{"formula": "non-crystalline SiO2 with 4.1 surface OH groups per square nanometer", "case": "reaction O-H* + Ru(cymene)(chd) → O-Ru(chd)(cymene·H)* (Ru(cymene)(chd) = (1,3-cyclohexadiene)(p-cymene)ruthenium) at a full inhibitor layer of acetic acid (bound by AcOH + OH* → C2H3O2* + H2O; 3.4 per nm²), less one molecule per cell,, 1.45 nm² cell", "xc": "r2SCAN+rVV10", "remark": "not checked against measurements; an unconfirmed saddle; one patch of a glass that a learned potential made; the slab has a lower form", "apparent barrier (transition state vs. separated reactants) [eV]": 1.11, "barrier height measured from the adsorbed state [eV]": 2.04, "TS energy on the inhibited surface relative to that on the uninhibited surface, each at its best site [eV]": 0.83}